DFT results

According to DFT (r2SCAN), Mg2GeZnO4 [Pmm2] (on the lattice of Mg2SnZnO4) has a calculated band gap of 1.8 eV.
At the hybrid DFT (HSE06) level, Ta₃Ti₃C₄N₂ [P4mm] shows a calculated band gap of 0.0 eV.